Sc5AsSe5 [C2/m], (100) surface, 11.4 Å film
functional: N12
remark: doubtful: it includes the strain energy of another functional's geometry
surface energy per unit area: 1.20 J m⁻²

Mn2Ge [P63/mmc], (10-10) surface, 10.7 Å film
functional: r2SCAN
remark: doubtful: it includes the strain energy of another functional's geometry
surface energy per unit area: 1.33 J m⁻²

zircon-type CrLuO4(110), 4.9 Å film
functional: HSE06
remark: doubtful: it includes the strain energy of another functional's geometry
surface energy per unit area: 0.67 J m⁻²

CNTa2(11-20) [P3m1, no. 156], 8.1 Å film
functional: r2SCAN
surface energy per unit area: 1.58 J m⁻²

Ti3InN [C2/m], (100) surface, 13.3 Å film
functional: PBEsol
surface energy per unit area: 1.76 J m⁻²

As4BeGe2Zn(100) [I-42m, no. 121], 13.8 Å film
functional: r2SCAN
surface energy per unit area: 1.05 J m⁻²

CNTi2W2(100) [I-4m2, no. 119], 8.4 Å film
functional: HSE06
remark: doubtful: it includes the strain energy of another functional's geometry
surface energy per unit area: 2.26 J m⁻²

RhNiP [P4/nmm], (100) surface, 6.9 Å film
functional: PBEsol
surface energy per unit area: 2.01 J m⁻²

CsMnBr3 (caesium manganese bromide) [P63/mmc, no. 194], (10-10) facet, 6.5 Å film
functional: r2SCAN
remark: not the ground state
surface energy per unit area: 0.11 J m⁻²

La4RuIr [Cmmm], (010) surface, 14.2 Å film
functional: HSE06
remark: doubtful: it includes the strain energy of another functional's geometry
surface energy per unit area: 0.69 J m⁻²

Sc-Pd-Sn compound Sc2Pd2Sn [P4/mbm, no. 127], (100) facet, 3.7 Å film
functional: PBEsol
surface energy per unit area: 1.50 J m⁻²

HfPt2 [I4/mmm], (001) surface, 13.0 Å film
functional: r2SCAN
surface energy per unit area: 1.78 J m⁻²